First-principles data

PET-MAD-S 1.6 (machine-learned potential) predicts that Al substituting for In (site 1 of 2) in InGaAs2 in Pmm2 (1 in 6) has a substitution energy E$_{sub}$ of -0.51 eV.
MS-B86bl predicts that the (11-20) surface of Ti3TaGa2C2 in P3m1 (7.6 Å film) (remark: doubtful: it includes the strain energy of another functional's geometry) has an E$_{surf}$ of 2.56 J m⁻².
r²SCAN predicts that the point defect V$_{C}^{0}$ (site 3 of 3) in Zr$_{2}$CN in P3m1, trigonal (36 atoms/cell) has a DOS within ~0.4 eV of E$_{F}$ of 0.263 states/eV per atom.
GGA-PBEsol gives the point defect Pt$_{Cu}$ (site 1 of 3) in La$_{2}$NiCu$_{3}$Si$_{4}$ in P$\bar{4}$m2, tetragonal (1 out of 9) a DOS within ~0.4 eV of E$_{F}$ of 0.385 states/eV per atom.
r²SCAN predicts that the point defect Ti$_{Ta}$ in TaVRh$_{6}$ in P4/mmm, tetragonal (1 out of 4) has a unit-cell parameter a of 5.400 angstrom, a cell length c of 3.810 angstrom, an avg. dopant–NN distance (12 neighbors) of 2.709 angstrom and a lattice volume change on a per-atom basis of -0.465 %.
vdW-DF-cx predicts that the point defect Si$_{Nb}$ (next to 5 Au and 9 Nb) in Nb$_{3}$Au$_{2}$ in I4/mmm, tetragonal (doped with 16.7% silicon) has a DOS within ~0.4 eV of E$_{F}$ of 0.738 states/eV per atom.
GGA-PBEsol gives the point defect Pt$_{Co}^{0}$ in Sc$_{2}$Co$_{3}$Pt in R$\bar{3}$m, rhombohedral (24 atoms/cell) a mean outward relaxation of the nearest neighbours around the defect of 0.046 angstrom and a maximum atomic displacement in the host lattice of 0.107 angstrom.
HISS gives the (10$\bar{1}$0) surface of Sc$_{2}$Co$_{3}$Ga in P6$_{3}$/mmc, hexagonal (film 4.3 angstroms in thickness) a magnetic moment per atom of 0.71 μ_B/atom.
r²SCAN predicts that the point defect Cd$_{i}^{0}$ in K$_{2}$CdSn in Cmcm, orthorhombic (32-atom supercell, elemental reference states) has an E$_{form}$ of 1.14 eV.
HISS gives the point defect V$_{Se}^{0}$ (site 2 of 6) in Ga$_{8}$TeSe$_{6}$S in P3m1, trigonal (48 atoms/cell) a computed largest energy gap near the Fermi level of 0.844 eV and a computed electronic gap between occupied and empty levels of 0.844 eV.
r²SCAN gives Te substituting for P (site 6 of 6) in InGa2P3 in Pm (1 in 12) (remark: doubtful) a substitution energy E$_{sub}$ of 1.40 eV.
HSE predicts that a neutral Rh-on-Ru antisite in RuRh2Al3 in P4/mmm (24-atom cell, from the pure elements) (remark: doubtful: it includes the strain energy of another functional's geometry) has an E$_{form}$ of -1.18 eV.
HISS gives MoP in P3m1 a DOS within ~0.4 eV of E$_{F}$ of 0.300 states/eV per atom.
DFT-LDA predicts that the point defect Cd$_{Al}$ (site 2 of 3) in ScGa$_{3}$Al$_{3}$N$_{7}$ in Cm, monoclinic (1 out of 9) (remark: doubtful: it includes the strain energy of another functional's geometry) has a substitution energy E$_{sub}$ of 5.80 eV.
r2SCAN+rVV10 gives Zr$_{3}$IrRhAuZn$_{3}$ in P3, trigonal a DOS within ~0.4 eV of E$_{F}$ of 0.590 states/eV per atom.
r2SCAN+SOC gives the point defect Al$_{Sn}$ (site 2 of 3) in ordered Sn$_{0.5}$Ge$_{0.5}$ in P$\bar{1}$, triclinic (1 out of 12) (remark: doubtful: it includes the strain energy of another functional's geometry) a substitution energy E$_{sub}$ of 0.17 eV.
GGA-PBEsol gives the (0001) surface of Rh$_{7}$Ni$_{2}$ in P$\bar{3}$1m, trigonal (film 12.8 angstroms in thickness) a DOS within ~0.2 eV of E$_{F}$ of 1.638 states/eV per atom, a near-E$_{F}$ spin polarization of -6.56 % and a largest on-site spin moment of 0.618 μB.
r²SCAN gives BaCuAs in I4$_{1}$md, tetragonal (remark: doubtful: the gap is so narrow that the bands may be inverted) a directional harmonic mean hole mass ⟨1/m$_{h}$*⟩⁻¹ of 0.367 m_e.
r2SCAN+SOC predicts that the point defect S$_{W}^{0}$ in a sheet of WMoS$_{3}$Se (36 atoms/cell) (remark: doubtful) has an EA of 5.05 eV.
DFT-LDA gives the (0 1 0) surface of NbFeP in Pnma, orthorhombic (film 5.3 angstroms in thickness) a magnetic moment per atom of 0.16 μ_B/atom.
r2SCAN+SOC predicts that the point defect V$_{Pd}^{0}$ in HfPd$_{2}$Cu in P4/mmm, tetragonal (32-atom supercell, elemental reference states) (remark: doubtful: it includes the strain energy of another functional's geometry) has an E$_{form}$ of 2.46 eV.
PET-MAD-S 1.6 (machine-learned potential) gives CaAuGa in C2/m a Hill shear modulus of 24.80 GPa, an E$_{VRH}$ of 66.10 GPa, a Poisson's ratio ν$_{H}$ in the Hill approximation of 0.333, a longitudinal sound speed in the polycrystalline material of 3.534 km s⁻¹, a v$_{t}$ (polycrystal) of 1.770 km s⁻¹ and a θ$_{D}$^el of 212.8 K.
r²SCAN predicts that the point defect Bi$_{Te}$ (site 4 of 8) in ordered Mg$_{0.375}$Cd$_{0.625}$Te in Pm, monoclinic (1 out of 16) (remark: doubtful: the moment doesn't fit the electron count, so bands are partly filled on this k-mesh) has a total spin magnetic moment of the cell of 0.778 μB and a largest on-site spin moment of 0.239 μB.
r²SCAN predicts that the point defect Sn$_{Si}$ in β-NaFeO2-type magnesium silicon nitride (1 out of 8) has a unit-cell parameter a of 5.358 angstrom, a b-axis length of 6.497 angstrom, a cell length c of 5.046 angstrom, an avg. dopant–NN distance (4 neighbors) of 2.020 angstrom and a lattice volume change on a per-atom basis of 3.573 %.